triclinic C16H24Mn2N2O10 [P-1] by r²SCAN+rVV10 → second-order elastic constant C24 2.4 GPa, second-order elastic constant C25 3.5 GPa, second-order elastic constant C26 -6.9 GPa, second-order elastic constant C34 7.1 GPa, second-order elastic constant C35 5.9 GPa, second-order elastic constant C36 4.0 GPa
cubic Cu6SnWSe8 [F-43m] by r²SCAN → occupied W 5d band center relative to the valence band maximum -4.00 eV, per-atom electron population of the occupied Se(4p) states 4.6, occupied Se 4p band center relative to the valence band maximum -3.72 eV
rhombohedral Sr3Ni3Ga4 [R3m] by r²SCAN → PDOS(E_F) of strontium 4d orbitals per eV per atom of Sr 0.18, PDOS(E_F) of nickel 3d orbitals per eV per atom of Ni 0.26, PDOS(E_F) of gallium 4s orbitals per eV per atom of Ga 0.021, PDOS(E_F) of gallium 4p orbitals per eV per atom of Ga 0.22
orthorhombic K3LuSi3O9 [Pmn2_1] by HSE → calculated direct gap E_g^dir 5.52 eV, calculated E_g (with SOC) 5.52 eV, calculated lowest direct bandgap including spin-orbit interaction 5.52 eV
Nd2Ni2Al [Immm] by r²SCAN → shear modulus G 28.9 GPa, Young's modulus 77.8 GPa, Poisson's coefficient ν 0.35, D_calc 7.18 g/cm3, bulk modulus 84.1 GPa, universal anisotropy index A^U 0.48
rhombohedral Li3NiFe3O8 [R-3m] by r²SCAN+U → average volume per atom 10 Å³/atom
D019 TiCo3 [P6_3/mmc] by r²SCAN → resistivity × MFP, worst axis 16.0 ×10⁻¹⁶ Ω m², spin polarization P of the electric current 6 %
hexagonal Hf4AuC2Bi [P-6m2] by r²SCAN → imaginary part of the dielectric constant due to interband transitions at 3 eV 9.7, imaginary part of the dielectric constant due to interband transitions at 5 eV 11